First-principles data

formula & space group & case & functional & remark & result \\
\hline
α-cristobalite SiO2(101) at a coverage of 4.9 NH2 nm⁻² & - & band of the symmetric C-H stretch of CH3 bonded to N (2 modes per cell) at the reacting site after the step N-H* + Hf(NEtMe)4 → N-Hf(NEtMe)3* + HNEtMe, supercell cross-section 1.6 nm² & PBEsol & not checked against measurements; one of several forms of this termination; the product may have lower forms; rough, from few k-points & IR intensity per cell summed over both in-plane directions 100 km/mol \\
aqueous cleavage of the Si-O bond of Si(CH3)-O at a corner of the cage Si4O6, whose other corners bear H (a cluster model of a low-k organosilicate) by acid hydrolysis with H3O⁺ & - & 3 extra explicit H2O, [etchant] = 1 M, direct route, no adduct & ωB97M-V/SMD//B3LYP-D4 & this method missed its lab check; probably too high, as the hydronium must stay beside the bond & overall free-energy barrier ΔG‡ (25 °C, largest climb from the reactants or any earlier minimum) 78.9 kJ/mol; log10 of the reaction rate per bond in 1/s from the Eyring equation at 25 °C with 1 M etchant -1.0; log10 of the bimolecular Eyring rate constant per bond (L mol⁻¹ s⁻¹, 25 °C, dilute limit) -1.0 \\
Al6Re & Cmcm & randomly placed Re vacancies, 6.1 per 100 lattice sites, or 43% of the Re sites, atoms at rest, averaged over directions & PBEsol + Kubo-Greenwood & not checked against measurements; the perfect host distorts too & ρ0 82.3 μΩ·cm; residual resistivity per unit defect concentration 13 μΩ cm per % of sites \\
wurtzite zinc oxide & - & substitutional N impurity at the O site neighboring a Zn monovacancy, charge +1, spin 1, about C1 symmetry, nucleus: O with 4 Zn at 1.93 to 1.99 Å, 3.38 Å from the atom with the most spin & r²SCAN on HSE06 geometries & - & quadrupolar coupling constant χ of oxygen-17 -0.66 MHz; site spin magnetisation (Voronoi-cell integration) 0.016 electrons \\